According to r2SCAN+rVV10, the reaction [C4H7O2]* + HfCl4 → Cl* + [C4H7O2]HfCl3 at a full inhibitor layer of butanoic acid (bound by nPrCOOH + NH2* → C4H7O2* + NH3; 4.3 per nm²), less one molecule per cell, on amorphous Si3N4 with 4.3 NH2 and 4.3 NH per nm² (1.16 nm² cell) (remark: an unconfirmed saddle; one patch of a glass that a learned potential made; the slab has a lower form) has a reacting Hf-O distance at the transition state of 2.30 Å, a reacting Cl-Si distance at the transition state of 2.73 Å, a reacting Hf-Cl distance at the transition state of 2.45 Å and a reacting O-Si distance at the transition state of 2.17 Å.